First-principles data

* InScAl2O6 (space group P21/c), +1% biaxial strain in the (001) plane, other dimensions held: r2SCAN energy difference ΔE with respect to the unstrained lattice 2.358 meV atom⁻¹, average in-plane stress (tensile positive) 3.366 GPa
* Na4SnS4 (space group P-421c): HSE06@PBE calculated direct gap Eg,dir 3.044 eV
* AlB2-type Al2Th, under uniaxial strain of +2.4% in the [0001] direction: r2SCAN (remark: doubtful) mean Fermi velocity ⟨vF⟩ 4.662 10⁵ m/s
* GeSc2Se2Te2 (space group Imm2): PET-OMAD-S (machine-learned potential) E_f -0.99 eV/atom